- TaNiB2, (001) film, about 8 Å thick, with Fe for the outermost Ni: GGA-PBEsol electronic density of states near the Fermi level (within about 0.2 eV) 0.481 states/eV per atom, spin polarisation near the Fermi level 9.13 %, largest atomic spin magnetic moment 1.354 μ_B
- vacancy-ordered double perovskite Cs2SnCl6, (111) slab, 18.6 Å film: r²SCAN ionization energy 7.13 eV